BaSr<sub>2</sub>Ti<sub>2</sub>SnO<sub>9</sub> (P3m1); MACE-MPA-0 (machine-learned potential) (remark: doubtful: the cell and its end members may not have kept one structure); mixing energy relative to BaSr<sub>2</sub>Ti<sub>3</sub>O<sub>9</sub> and BaSr<sub>2</sub>Sn<sub>3</sub>O<sub>9</sub> in the P-3m1 structure: 1.680 meV/atom
BaSr2TiSn2O9 (P-3m1); PBE (remark: doubtful: the cell and its end members may not have kept one structure); mixing energy relative to BaSr<sub>2</sub>Ti<sub>3</sub>O<sub>9</sub> and BaSr<sub>2</sub>Sn<sub>3</sub>O<sub>9</sub> in the P-3m1 structure: -2.625 meV/atom